Calculated properties

compound	symmetry	case	theory	calculated minimum direct band gap [eV]
Rb2InScS4	P2/m	on the lattice of Rb2YScS4	DD-RSH-CAM+SOC	3.136
wurtsalt ZnZrN2	P3m1	+3% biaxial strain in the (0001) plane, other dimensions held	DFT-HSE06	3.514
vacancy-ordered double perovskite Rb2TiCl6	Fm-3m	-	PBEsol+SOC	2.145
gamma-H2CdO2	-	+3% biaxial strain in the (001) plane, other dimensions held	DFT-HSE06	3.498